tetragonal V₂CrIr₂CuGa₂ (space group P4̄m2) | r²SCAN | density of electronic states g(E) within roughly 0.2 eV on either side of the Fermi level: 0.418 states/eV per atom
orthorhombic RbGeCl₃ (space group Amm2) | HSE06 | total-energy difference E − E_R3̄: 17.60 meV/atom
tetragonal Fe₅Ga₂Si (space group I4/mmm), +0.75% biaxial strain in the (001) plane | PBEsol+DMFT | theoretical band gap: 0.00 eV
triclinic BaLaZnNbO₆ (space group P1), -1% uniaxial strain along [001] | PBEsol | lattice parameter along the a axis: 5.669 Å | cell parameter along the b axis: 5.670 Å | lattice parameter c: 5.630 Å | density: 6.776 g cm⁻³ | average nearest-neighbor distance ⟨d_NN⟩: 2.097 Å | minimum distance from Ba to its nearest neighbors: 2.606 Å
tetragonal MnCo₂Ga₃ (space group P4/mmm) | HSE06 | magnetization M: 0.99 μB/atom
NbMoSi2C4 (space group P3m1) | HISS | density of electronic states g(E) within roughly 0.2 eV on either side of the Fermi level: 0.301 states/eV per atom
Si2H2Cl4 (space group P21/c), at 2 GPa | rVV10 | atomic volume: 19.6 Å3/atom
Te (space group C2/c) | rev-vdW-DF2 | avg. NN distance at the Te site (2 neighbors): 2.889 Å
orthorhombic RuWO₅ (space group Amm2), +1.5% biaxial strain in the (100) plane | PBEsol | atomic volume: 13.2 Å3/atom
orthorhombic Ga₂In₂B₂AsSb₅ (space group Pmm2) | PET-OMAD-S (machine-learned potential) | atomic volume: 25.2 Å3/atom
rhombohedral MgSnH₆ (space group R3̄) | r²SCAN | B_0: 23 GPa
trigonal Co₂Ga₂Sn (space group P3̄m1) | HSE12 | B_0: 154 GPa
cubic K₂SrPbI₆ (space group Fm3̄m) | PBEsol | enthalpy of formation: -1.35 eV per atom
C6H7FO3 (space group P1), at 4 GPa | HSE06+D3 | theoretical direct band gap: 6.877 eV | harmonic average of the effective mass of holes over crystal directions: 5.122 mₑ
tetragonal InScB₂N₄ (space group I4̄2m) | PBEsol | B_0: 219 GPa
La2MnCo3P4 (space group P-4m2), on the lattice of La2MnIr3P4 | PBEsol | B_0: 85 GPa
Chevrel-phase UMo₆S₈, +3% biaxial strain in the (10-10) plane | PET-OMat-S (machine-learned potential) | atomic volume: 18.7 Å3/atom
tetragonal Ba₂AgLiTe₂F₂ (space group P4̄m2), +2.25% shear strain between [001] and [100] | evGW@r2SCAN | optical absorption threshold at 10 per micron: 4.316 eV | R at 589 nm: 14.84 % | refractive index at a wavelength of 589 nm: 2.253 | imaginary refractive index (589 nm): 0.000 | refractive index at a wavelength of 193 nm: 2.355 | imaginary refractive index (193 nm): 1.960
orthorhombic Y₃Cu₄Ge₄ (space group Immm), +1.5% uniaxial strain along [001] | r²SCAN | strain-induced change in total energy: 2.341 meV/atom | σ (uniaxial, tension positive): 2.764 GPa
monoclinic KVS₂O₈ (space group C2/m) | LDA | magnetization M: 0.17 μB/atom
rhombohedral Ga₂S₂Te (space group R3̄m) | rev-vdW-DF2 (remark: without LO-TO splitting) | top zone-centre optical mode: 307 cm^-1
tetragonal W₂SO₅ (space group P4mm), +1.2% shear strain between [001] and [110] | r²SCAN | strain-induced change in total energy: 0.055 meV/atom | shear stress τ: 0.098 GPa
rhombohedral CoAg (space group R3̄m), at 8 GPa | EAM (force field) | atomic volume: 13.6 Å3/atom
orthorhombic RuCo₂GeSi₂ (space group Amm2) | HSE06 | magnetization M: 0.32 μB/atom
trigonal MoSnS₂Te₂ (space group P3̄m1) | LDA (remark: doubtful) | density of electronic states g(E) within roughly 0.2 eV on either side of the Fermi level: 0.580 states/eV per atom
β-Cr2N (space group P-31m), +3% uniaxial strain along [1-100], other dimensions held | PBEsol | theoretical band gap: 0.00 eV [lab value: unstrained Cr2N (P-31m): band gap = 0 eV (metallic, no gap)]
Rh2O3(II)-type Fe₂O₃, +1% uniaxial strain along [100], other dimensions held | PET-OMat-S (machine-learned potential) | strain-induced change in total energy: 0.924 meV/atom | σ (uniaxial, tension positive): 2.823 GPa
Co8Sn (space group I4/mmm), spins ferromagnetic | r²SCAN | enthalpy of formation: 0.06 eV per atom
C4N5S3 (space group P-1) | r2SCAN+D3(BJ) | maximum first-shell bond length around sulfur: 1.725 Å
rhombohedral NiCo₂HfO₆ (space group R3) | PBEsol (remark: doubtful) | CBM effective mass: 2.88 mₑ
monoclinic Ba₂As₂O₇ (space group C2/m) | HSE06 | theoretical band gap: 5.50 eV
orthorhombic Zr₃TiNb₂Ge₄ (space group Amm2), +2.25% shear strain between [001] and [010] | HSE06 | theoretical band gap: 0.00 eV